DFT results

* zinc blende GeSi in F-43m: optB88-vdW computed band gap 0.81 eV; vs experiment: Si0.5Ge0.5 (alloy, amorphous): optical gap = 1.43 eV (film, hydrogenated a-Si,Ge:H, about 50 at.% Ge, magnetron sputtered, Tauc plot)
* monoclinic Nb3O8V in C2/m: SCAN computed band gap 0.00 eV
* Na2Sb2TeSe3 in Pm: GW (G₀W₀@PBE) computed band gap 1.19 eV
* orthorhombic As2PbS4 in Pnma, pressure: 6 GPa: HSE06@PBE computed band gap 0.98 eV
* Ba2SbNbTe6 in P-3m1: DFT-PBE computed band gap 0.00 eV
* orthorhombic GeSSeSn in Pmc21, uniaxially strained by +1.5% along [001], zero transverse strain: rev-vdW-DF2 computed band gap 0.76 eV
* monoclinic CuInO8W2 in C2/c, +0.5% (001) biaxial strain: GLLB-SC computed band gap 1.75 eV
* SnO in Pmn21: PBE0@PBE computed band gap 2.65 eV; vs experiment: SnO (P4/nmm): band gap = 0.7 eV